Simulation summary

## Pt2Si in P-62m
HSE06 results
DOS within ~0.4 eV of EF: 0.160 states/eV per atom

## ordered ScGa2.5Al0.5 in Pbam, neutral Ga-on-Al antisite defect, 32-atom cell
PBEsol results
DOS within ~0.4 eV of EF: 0.368 states/eV per atom